DFT results

| Formula | Symmetry | System | Functional | Remark | Work function [eV] |
|---|---|---|---|---|---|
| Au1 Hf1 N1 | Pmmn, orthorhombic | (010) surface, 10.1 Å film | r2SCAN meta-GGA | - | 4.0 |
| In2 La1 Mg1 Zn1 | I-4m2, tetragonal | (100) surface, 9.0 Å film | MS0 | - | 3.2 |
| C4 Ru1 Sr3 | C2/m, monoclinic | (010) surface, 9.4 Å film | r2SCAN meta-GGA | - | 3.4 |
| B2 Ca1 Co2 N1 | I4/mmm, tetragonal | (100) surface, 3.4 Å film | HSE12s | doubtful: this k-mesh is coarse for a metal | 3.8 |
| Rh1 Ta1 | Pmma, orthorhombic | (100) surface, 6.8 Å film | PBEsol+SOC | - | 4.8 |
| β-RbCO2 | - | (010) surface, 5.6 Å film | TASK | - | 3.2 |
| Co5 Mn1 | P4/mmm, tetragonal | (110) surface, 6.9 Å film | DFT (PBEsol) | - | 4.7 |
| Ge1 Ir1 Mg1 | P4/nmm, tetragonal | (001) surface, 12.3 Å film | HSE06 hybrid DFT | - | 3.3 |